Simulation summary

- Hf$_2$Nb$_2$In [P4/nmm, No. 129]: PBEsol compression modulus 131 GPa
- Tl$_2$In$_4$GeSe$_8$ [P2$_1$, No. 4]: r2SCAN compression modulus 16 GPa
- Mg$_2$Rh$_3$B$_2$ [Cmmm, No. 65]: r2SCAN compression modulus 135 GPa
- V$_2$Mn$_3$Fe$_4$Si$_3$ [P-3m1, No. 164]: r2SCAN compression modulus 261 GPa